Calculated properties

We ran r2SCAN on the barium vanadium sulfide BaV₁₀S₁₆ (#2) and found that its ρλ product along the least favorable axis is 826 ×10⁻¹⁶ Ω m² and its transport spin polarisation is -32 %.
When the magnesium beryllium selenide MgBeSe₂ (#8) is calculated with r²SCAN shifted to the HSE06 gap, the index of refraction at 589 nm approximately perpendicular to the bc-plane is 2.30, the refractive index nb at 589 nm is 2.31 and the refractive index n for 589 nm light polarised at 6° to the c axis is 2.32.
When MgTi₂In₄ intermetallic (#139) is calculated with r2SCAN (remark: elastically unstable), the second-order elastic constant C11 is 60.7 GPa, the second-order elastic constant C12 is 80.8 GPa, the second-order elastic constant C13 is 56.6 GPa, the second-order elastic constant C33 is 131 GPa, the second-order elastic constant C44 is 53.2 GPa and the second-order elastic constant C66 is 65.3 GPa.
We ran r²SCAN+U on the thallium titanium vanadium fluoride TlTiVF₆ (#15) and found that its mean Bader atomic volume of thallium is 32.1 Å³, its mean Bader atomic volume of titanium is 8.2 Å³, its mean Bader atomic volume of vanadium is 10.9 Å³ and its mean Bader atomic volume of fluorine is 16.0 Å³.
When the lutetium bismuth oxide LuBi₃O₆ (#148) is calculated with HSE06, the computed band gap is 3.45 eV.
We ran r2SCAN on TaCoZn intermetallic (#63) and found that its minimum Zn–Zn interatomic distance is 2.45 Å, its shortest Co–Zn distance is 2.52 Å and its shortest Ta–Co distance is 2.54 Å.
We ran r²SCAN+rVV10 on C₁₉H₁₆ClNO₂ (#2) and found that its principal component of the electric field gradient at the nitrogen site is -9.16 ×10²¹ V/m², its EFG asymmetry (N) is 0.19, its absolute value of eQV_zz/h at the nitrogen nucleus is 4.53 MHz, its N NQR frequency ν_NQR (highest line) is 3.61 MHz, its principal component of the electric field gradient at the chlorine site is 34.8 ×10²¹ V/m² and its EFG asymmetry (Cl) is 0.12.
When NaBaMoF6 (P312) is calculated with r²SCAN+U, the Ba 5p orbital occupancy per atom is 5.9, the occupied Ba 5p band centre relative to the VBM is -11.23 eV, the Mo 4d orbital occupancy per atom is 3.8, the occupied Mo 4d band centre relative to the VBM is -2.35 eV, the F 2p orbital occupancy per atom is 5.7 and the occupied F 2p band centre relative to the VBM is -4.10 eV.